DFT results

Within r²SCAN+rVV10, the In2S3 analogue of monolayer α-In2Se3 (in a form with sixfold metals and the middle anion moved towards a lower metal, on the polar form's lattice) (remark: not checked against measurements) is found to have an energy relative to the polar phase of -25.54 meV per 5-atom cell.

Within LDA, 2D In2Se3 (monolayer, structure type α-In2Se3) (in a form with sixfold metals and the middle anion moved along a lattice vector, on the polar form's lattice) (remark: not checked against measurements) is found to have an energy relative to the polar phase of -17.99 meV per 5-atom cell.